Calculated properties

formula & symmetry & system & functional & remark & result \\
\hline
tetragonal NbP & I4$_{1}$md, no. 109 & freestanding 1.17 nm (100) film, 7 atomic layers & DFT-r2SCAN & magnetic here, unlike the bulk, perhaps spuriously; functionals differ widely on its moments & density of states at the Fermi level 0.430 states/(eV atom) \\
hexagonal Ru & P6$_{3}$/mmc, no. 194 & free-standing [10$\bar{1}$0] nanowire (d = 0.94 nm), 24 atoms per repeat & RPBE on rescaled r2SCAN geometries & functionals differ widely on its moments & density of states at the Fermi level 1.58 states/(eV atom) \\
cubic Ir & Fm$\bar{3}$m, no. 225 & freestanding 1.11 nm (111) film, 5 atomic layers, with 7.8 F atoms/nm² adsorbed in an ordered layer on the top face & PBEsol + non-self-consistent spin-orbit coupling on rescaled r2SCAN geometries & - & electronic density of states D(E$_{F}$) per atom of the conducting material 1.18 states/(eV atom) \\
cubic Co & Fm$\bar{3}$m, no. 225 & freestanding 1.2 nm (111) film, 6 atomic layers & DFT-PBEsol & - & density of states at the Fermi level 0.855 states/(eV atom) \\